## MgAg2Au9 [P4/mmm]
r2SCAN results
optical reflectivity R at 450 nm: 44 %
optical reflectivity R at 550 nm: 73 %
optical reflectivity R at 633 nm: 89 %
optical reflectivity R at 650 nm: 90 %

## Y3Pd2AuIn3 [P-62m]
r2SCAN results
optical reflectivity R at 450 nm: 49 %
optical reflectivity R at 550 nm: 56 %
optical reflectivity R at 633 nm: 53 %
optical reflectivity R at 650 nm: 52 %